First-principles data

RPBE//r2SCAN+rVV10 run on Re(0001) with 1.0 F per nm² on its terrace, etch step *ReF2 + *F → ReF3(g) (the Re is an adatom, and takes F from the terrace), 1.05 nm² cell (remark: not checked against measurements) finished: activation energy barrier = 0.41 eV, transition-state energy relative to the adsorbed products = 0.46 eV
DD-RSH-CAM run on cadmoselite (cadmium selenide), Cu incorporated on the Cd sublattice (remark: this method missed its lab check on levels) finished: 0–0 transition energy for electron capture starting from charge state 0 = 0.44 eV, Franck–Condon shift for electron capture at charge 0 = 0.22 eV, mean phonon energy ħω for electron capture at q = 0 = 20 meV, lower limit on the Huang–Rhys factor for electron capture by a center of charge 0 = 11.3, classical CC-diagram barrier to nonradiative electron trapping by a defect of charge 0 = 0.05 eV
r2SCAN+rVV10 run on bare Cu(111) surface, reaction Hf(NMe2)4 → Hf(NMe2)3* + NMe2* (Hf(NMe2)4 = tetrakis(dimethylamido)hafnium) at a full inhibitor layer of methanethiol (bound by MeSH → CH3S* + ½ H2; 6.1 per nm²), 1.48 nm² cell (remark: a surface atom is drawn up, over an unknown barrier; an unconfirmed saddle) finished: Bader net atomic charge of the reacting Cu at the saddle point = 0.62 e, Bader net atomic charge of the reacting Hf at the saddle point = 2.29 e, Bader net atomic charge of the reacting N at the saddle point = -1.21 e
transition-state theory on rev-vdW-DF2//r2SCAN+rVV10 run on bare Ru(0001) surface, RuO4 adsorbed on a full inhibitor layer of aniline (bound by aniline → C6H6N* + ½ H2; 1.9 per nm²), 1.57 nm² cell (remark: not checked against measurements; with estimated vibrations) finished: Arrhenius activation energy of molecular desorption at 250 °C = 4.07 eV, log10 of the rate coefficient for molecular desorption in s⁻¹ at 150 °C = -31.3, log10 of the rate coefficient for molecular desorption in s⁻¹ at 250 °C = -22.0, log10 of the rate coefficient for molecular desorption in s⁻¹ at 350 °C = -15.7
r²SCAN run on amorphous 1:1:2 indium-gallium-zinc oxide, O atom (bonded to 1 In and 2 Zn; 3.06 Å from the defect) at an O vacancy holding two H (charge +2; as one H on metal and a hydroxyl; the missing O was bonded to 1 In and 3 Zn; nearest metals Zn at 2.0 Å, Zn at 2.0 Å, In at 2.1 Å, Zn at 2.4 Å and Zn at 3.6 Å) (remark: such values missed their lab check; a learned potential made the glass) finished: electric quadrupole coupling constant C_Q of the O-17 nucleus = 4.87 MHz, quadrupolar asymmetry parameter η_Q = 0.57
optB88-vdW//rev-vdW-DF2 run on Al(CH2CHCH2)(CH3)/RhAl(110) with mixed Al/Rh termination (remark: the same calculation in rev-vdW-DF2 missed its lab check) finished: E_f [reference phases: Al(s), CH4(g), H2(g)] = 1.65 eV
r²SCAN run on wurtzite GaN (space group P63mc), Al on Ga's site next to interstitial H, charge +1, Cs symmetry, local vibrational mode: the 3rd highest of 6, in a phonon gap (remark: its lab check passed, but had no case like this) finished: harmonic vibrational wavenumber = 514 cm-1
DD-RSH-CAM run on CuAu-ordered Ga0.5Al0.5As (space group P-4m2), Ti incorporated on the Ga sublattice, an ordered alloy (remark: less sure for a partly filled d or f shell; this method missed its lab check) finished: trap level E_t − E_v (+/0) = 0.32 eV, trap depth E_c − E_t (+/0) = 1.71 eV, trap level E_t − E_v (0/−) = 1.40 eV, trap depth E_c − E_t (0/−) = 0.63 eV
LAK on r2SCAN geometries run on amorphous In-Ga-Zn oxide (In:Ga:Zn = 5:1:6), In atom (neighbours O at 2.08, 2.11, 2.14, 2.17 and 2.20 Å; nearest metal Zn at 3.06 Å; 4.86 Å from the defect) at an O vacancy holding one H (charge 0; as H on metal; the missing O was bonded to 2 In and 2 Zn; nearest metals In at 2.0 Å, Zn at 2.0 Å, In at 2.2 Å, Zn at 2.7 Å and Ga at 3.6 Å) (remark: a learned potential made the glass; this form is never the stable one in HSE06) finished: integrated s spin density within the atom's PAW sphere = 0.001 electrons, on-site p spin magnetisation within the PAW radius = 0.001 electrons, d-orbital spin population in the atom's PAW sphere = 0.000 electrons
r2SCAN with semicore states run on amorphous ternary oxide containing indium and zinc in a mole ratio of 1 to 3, In atom (bonded to 6 O at 2.08 to 2.43 Å), defect-free, quenched sample 3 (remark: such values missed their lab check, which had only other elements; a learned potential made the glass) finished: ¹¹⁵In C_Q = 308 MHz
r2SCAN with HSE06 band edges run on monoclinic ordered In0.125Al0.875N (space group Cm), Cl interstitial defect, an ordered alloy, with chemical potentials relative to the elements of -1.95 eV for Cl (remark: a lower state may be missing; not converged with the cell's size; not checked against measurements) finished: energy of formation for net charge +1 with the electron chemical potential at the VBM = 4.78 eV, energy of formation for net charge 0 with the electron chemical potential at the VBM = 7.80 eV, energy of formation for net charge -1 with the electron chemical potential at the VBM = 11.13 eV, E_form (E_F at midgap) = 7.04 eV
optB88-vdW//rev-vdW-DF2 run on elementary step MoO(NH3)* → Mo(NH2)(OH)* on β-Mo2N(001) with Mo/N termination (remark: the same calculation in rev-vdW-DF2 missed its lab check) finished: reaction barrier measured from the adsorbed reactant = 1.27 eV
HSE06 on r2SCAN geometries run on cubic gallium antimonide (space group F-43m), substitutional Si solute on the Sb site at a coherent (111) twin boundary, a rotation twin, charge -1 (remark: not checked against measurements) finished: dopant segregation energy at the site closest to the fault plane, taken from the side of the polar fault with the lower dopant energy, negative values meaning segregation is favored = 0.036 eV, dopant segregation energy at the most favorable site near the fault, taken from the side of the polar fault with the lower dopant energy, negative values meaning segregation is favored = 0.000 eV
r2SCAN+rVV10 run on Si-doped monoclinic HfO2 (P21/c) with 6.25% of cation sites substituted, clamped to the polar phase's (001) plane at +3% biaxial strain, in its own lowest orientation, one quasi-random Hf30Si2O64 cell finished: effective CN of Si = 4.4, mean bond distance of Si to its bonded neighbours = 1.724 angstrom, effective CN of Hf = 6.4, mean bond distance of Hf to its bonded neighbours = 2.121 angstrom, effective CN of O = 3.0, mean bond distance of O to its bonded neighbours = 2.077 angstrom
scalar-relativistic r2SCAN run on single gas-phase pair of neutral Kr and Tl atoms, lowest electronic state found, the interaction energy over the bare nuclei's repulsion (remark: not checked against measurements) finished: screening function of the repulsive pair potential at 0.8 Å = 0.0127, screening function of the repulsive pair potential at 0.9 Å = 0.00887, screening function of the repulsive pair potential at 1 Å = 0.00623
rev-vdW-DF2//PBE0-D3(BJ) run on gas-phase reaction SiH2I2 → SiHI + HI (remark: not checked against measurements) finished: molar reaction enthalpy at 298 K = 235.1 kJ/mol
rev-vdW-DF2//r2SCAN+rVV10 run on Si0.5Ge0.5(100)-(2×1), with one H on each dimer atom, after replacing 4.9 H per nm² by Br, 1.23 nm² cell (remark: one random arrangement of the alloy; r2SCAN+rVV10 missed its lab check on level shifts) finished: vacuum level offset between the modified and unmodified surfaces (modified minus unmodified), referenced to the bulk-like region of the slab = 0.80 eV
transition-state theory on rev-vdW-DF2//r2SCAN+rVV10 run on amorphous SiO2 with a surface OH concentration of 4.1 × 10¹⁴ cm⁻², etch step (*O)3Si(OH) + HBr(g) → (*O)3SiBr + H2O(g) (HBr replacing OH), at a site where one Si atom starts bonded to O at 1.59, O at 1.61, O at 1.64, O at 1.65 Å, 1.45 nm² cell (remark: r2SCAN+rVV10 missed its lab check on barriers; a lower path may exist; one patch of a glass that a learned potential made; one site of one small amorphous model; the surface is metastable, as it has a lower form) finished: base-10 logarithm of the forward rate per unoccupied site in s⁻¹, from the gas at 1 Torr, 25 °C = -15.8, base-10 logarithm of the forward rate per unoccupied site in s⁻¹, from the gas at 1 Torr, 250 °C = -7.9, base-10 logarithm of the forward rate per unoccupied site in s⁻¹, from the gas at 1 Torr, 600 °C = -3.5, log10 of the rate coefficient in s⁻¹ for crossing the activation barrier from the adsorbed state, 25 °C = -12.5, log10 of the rate coefficient in s⁻¹ for crossing the activation barrier from the adsorbed state, 250 °C = -1.6, log10 of the rate coefficient in s⁻¹ for crossing the activation barrier from the adsorbed state, 600 °C = 4.3
r2SCAN+rVV10 run on P42/nmc ZrO2 containing 6.25 cation% Ge and non-compensating O vacancies on 1.56% of the O sublattice, stress-free, one quasi-random Zr30Ge2O63 cell (remark: not checked against measurements) finished: VRH bulk modulus = 184 GPa, VRH shear modulus = 53 GPa
HSE06 ΔSCF on r2SCAN geometries run on amorphous In-Ga-Zn oxide (In:Ga:Zn = 1:3:6), O atom (neighbours Ga at 1.79 Å (which has 4 O), Zn at 1.89 Å (4 O), Zn at 1.97 Å (5 O)), defect-free, quenched sample 2 (remark: not checked against measurements; a learned potential made the glass) finished: core-electron binding energy shift ΔCEBE of O 1s from the O mean in the defect-free film = -0.11 eV
binary-encounter-Bethe (BEB) theory on Hartree-Fock orbitals with an ωB97M-V threshold run on gaseous SiF(OH)2, name: fluorodihydroxosilicon (remark: not checked against measurements) finished: σ_ion (total, electron impact, 10 eV) = 0.106 Å², σ_ion (total, electron impact, 12 eV) = 0.287 Å², σ_ion (total, electron impact, 15 eV) = 0.538 Å², σ_ion (total, electron impact, 20 eV) = 1.51 Å², σ_ion (total, electron impact, 30 eV) = 3.64 Å², σ_ion (total, electron impact, 50 eV) = 5.76 Å²
r2SCAN+rVV10 run on polar Pca2_1 Hf0.5Zr0.5O2(111) slab between the (0001) faces of two ruthenium electrodes shorted together, 6 cation planes thick, ordered alloy, hcp Ru strained to fit the film, abrupt single-domain model, polarization counted from cubic fluorite, with 1/2 O added for each outermost cation at its top interface, polarized away from the top interface, at the interface that the polarization points away from (remark: not checked against measurements) finished: interlayer spacing between the last cation layer of the film and the first electrode layer = 3.19 angstrom, intralayer buckling of the electrode's 1st layer = 0.25 angstrom, total Bader charge in the interface-side half of the electrode slab = 5.01 e/nm², average Bader charge per O atom in the film's outermost O layer = -1.17 e, maximum protrusion of film oxygen beyond the film's outermost cations = 2.08 angstrom
PBEsol on r2SCAN geometries run on cubic tantalum (space group Im-3m), Mn solute (remark: the same calculation in r2SCAN missed its lab check; this route is in doubt) finished: equilibrium E_a for interstitial diffusion, from the ground-state site = 3.28 eV
LAK on r2SCAN geometries run on amorphous 2:1:2 indium-gallium-zinc oxide, O atom (bonded to 2 In and 1 Zn; 3.24 Å from the defect) at an O vacancy (charge 0; the missing O was bonded to 1 In, 1 Ga and 1 Zn; nearest metals Zn at 1.7 Å, In at 1.8 Å, Ga at 2.4 Å, Zn at 2.9 Å and In at 3.2 Å) (remark: such values missed their lab check; a learned potential made the glass) finished: electric quadrupole coupling constant C_Q of the O-17 nucleus = 5.22 MHz